[r2SCAN] Ti at the Σ5 (210)[001] symmetric tilt grain boundary in fcc Cu, substituting for Cu 1.7 Å from the boundary plane, one solute atom per 0.86 nm² (remark: this method missed its lab check): segregation energy ΔE_seg from a bulk Cu substitutional site (negative if bound) = -0.39 eV